First-principles data

hydroxylated anatase TiO2 (001) slab, 4.7 terminal OH per nm², 3.1 OH per nm² replaced by Cl, 1.28 nm^2 surface supercell by r²SCAN+rVV10 -> highest occupied energy level in the top half of the slab with respect to vacuum -8.10 eV, local LUMO energy in the slab's upper half (vacuum level as zero) -5.81 eV